{"compound": "tetragonal ordered Cs0.5Na0.5VO3", "space_group": "I4/mmm", "method": "r2SCAN", "calculated minimum vertical gap between the valence and conduction bands [eV]": 3.38}
{"compound": "monoclinic NiRh2Se4", "space_group": "C2/m", "method": "r2SCAN", "max. atomic moment [μ_B]": 1.06, "net magnetization [T]": 0.00, "magnitude of the spin polarisation P at the Fermi energy [%]": 0.0, "ferromagnetic stabilization energy relative to the lowest competing magnetic order [meV per magnetic atom]": -51}